Crystal, Symmetry, System, Theory, Calculated difference between the minimum direct gap and the fundamental band gap of the freestanding monolayer [eV], Single-layer E_vac − E_VBM (E_vac − E_F for a metal) [eV], ΔE_vac across an isolated layer [eV], Calculated band gap shift of the free-standing single layer relative to the bulk [eV], net sheet magnetisation of a free-standing layer [μB per nm²]
Bi2Ge2Se5, P-3m1, orbitals: Bi Ge Se, r2SCAN+rVV10, 0.07, 5.62, 0.00, 0.25, 0
VS3, P21/m, -, r2SCAN+rVV10, 0.29, 5.26, 0.00, 0.13, 0
Bi2CaSe4, R-3m, -, r2SCAN+rVV10, 0.28, 6.31, 0.00, 0.58, 0
Bi2SeS2, R-3m, -, r2SCAN+rVV10, 0.43, 6.63, 0.00, 0.37, 0
SbAsSe3, Pnma, -, r2SCAN+D4, 0.25, 5.31, 0.00, 0.35, 0
CaB2N2H10, C2, -, r2SCAN+rVV10, 0.56, 5.54, 0.00, 0.30, 0
BiGeTe3, R-3, -, vdW-DF-cx, 0.24, 5.319, 0.00, 0.92, 0
kawazulite (Bi2Te2Se), -, -, rev-vdW-DF2, 0.33, 5.59, 0.00, 0.72, 0
Bi10Ca2O17, P1, -, r2SCAN+rVV10, 0.00, 4.82, 0.29, 0.41, 0